Calculated properties

When the P_Al defect in corundum (aluminum(III) oxide) (charge -4, atom: Al with 3 O at 1.79 to 1.80 Å and 1 P at 2.23 Å, 2.2 Å from the defect) is calculated with r2SCAN ΔSCF (remark: such values missed their lab check, which had only other elements), the binding-energy shift of the Al 2p photoemission peak from its position in the defect-free material is -2.43 eV, the initial-state term of ΔEB(Al 2p) (defective minus perfect crystal) is -2.06 eV and the core-hole screening component of the aluminum 2p XPS chemical shift vs. the defect-free crystal is -0.37 eV.

We ran HSE06 ΔSCF on r2SCAN geometries on the N_i defect in wurtzite aluminium nitride (charge -1, atom: Al with 5 N at 1.86 to 2.00 Å, 2.0 Å from the defect) (remark: such values missed their lab check, which had only other elements) and found that its binding-energy shift of the Al 2p photoemission peak from its position in the defect-free material is -0.65 eV.

We ran HSE06 ΔSCF on an Al atom (bonded to 5 O at 1.83 to 1.96 Å; 1.6 Å from the defect's centre; 0.1 Å into the amorphous HfO2 from the interface) at an O vacancy (charge +2; 1.7 Å into the amorphous HfO2 from the interface) in a stack of amorphous HfO2 on amorphous Al2O3 (remark: atoms' shifts narrowly missed their lab check; one small model of the interface; includes a wider rearrangement of the stack; the frozen core made Al's shifts 12% off in test molecules) and found that its defect-induced shift in the Al 2p binding energy of the same atom is 0.32 eV.